Computed values

When Cu$_4$ZrS$_4$ (I$\bar{4}$2m, No. 121) is calculated with DFT-r2SCAN, the gap slope with pressure is -17.0 meV/GPa, the theoretical gap slope with log volume is 1.37 eV, the theoretical least direct gap slope with log volume is -0.80 eV and the hydrostatic bulk modulus is 80.3 GPa.
We ran r2SCAN+U on Fe23O25 (P-1) and found that its gap slope with pressure is -6.8 meV/GPa, its theoretical gap slope with log volume is 1.14 eV, its log moment slope with log volume is 0.10 and its hydrostatic bulk modulus is 169 GPa. Measurements on Fe0.92O (alloy, rock-salt (B1), Fm-3m) find a bulk modulus of 147 GPa (298 K, isothermal, pressure derivative fixed at 4, diamond-anvil x-ray diffraction).
We ran r2SCAN+rVV10 on PdSeS (P2$_1$2$_1$2$_1$, No. 19) and found that its gap slope with pressure is -185 meV/GPa, its theoretical gap slope with log volume is 6.17 eV, its theoretical least direct gap slope with log volume is 4.12 eV and its hydrostatic bulk modulus is 33.4 GPa.
When RbAuO$_2$ (Cmcm, No. 63) is calculated with DFT-r2SCAN, the gap slope with pressure is 13.7 meV/GPa, the theoretical gap slope with log volume is -0.27 eV, the theoretical least direct gap slope with log volume is -0.21 eV and the hydrostatic bulk modulus is 19.4 GPa.